First-principles data

DFT (PBEsol) run on LaAuCo2 (R3m) finished: E_form = -0.14 eV/atom